According to HSE06 on r²SCAN geometries, a Zn atom (bonded to 3 O and 1 H; to 4 O without the defect; 1.93 Å from the defect) at an O vacancy holding one H (charge -1; as H on metal; the missing O was bonded to 2 In, 1 Ga and 1 Zn; nearest metals In at 2.0 Å, Zn at 2.0 Å, Ga at 2.5 Å, In at 2.6 Å and Zn at 3.1 Å) in amorphous In-Ga-Zn oxide (In:Ga:Zn = 1:3:6) (remark: such values missed their lab check; a learned potential made the glass; the structure isn't a minimum in HSE06; metals trap two of the electrons, and in HSE06 such forms are almost never as stable as charge +1; includes a lasting rearrangement of the glass) has a ⁶⁷Zn quadrupole coupling C_Q (eQV_zz/h) of 42.6 MHz.

At the optB88-vdW//r²SCAN+rVV10 level, the reaction [C5H9O2]* + Hf(NMe2)4 → NMe2* + [C5H9O2]Hf(NMe2)3 (Hf(NMe2)4 = tetrakis(dimethylamido)hafnium) at a full inhibitor layer of pivalic acid (bound by tBuCOOH + OH* → C5H9O2* + H2O; 2.8 per nm²) on amorphous SiO2 film surface with an areal OH density of 4.1/nm² (in-plane cell area 1.45 nm²) (remark: not checked against measurements; an unconfirmed saddle; one patch of a glass that a learned potential made; the slab has a lower form) shows a transition-state energy relative to the separated reactants of 0.56 eV and an Ea from the adsorbed state of 1.70 eV.